Computed values

Task: estimate the PET-OMat-S (machine-learned potential) result for FeCo4Si3 (space group Cmmm) (remark: doubtful: the cell and its end members may not have kept one structure).
Answer: E_mix (ref. Fe₅Si₃ and Co₅Si₃, both Cmmm) 8.071 meV/atom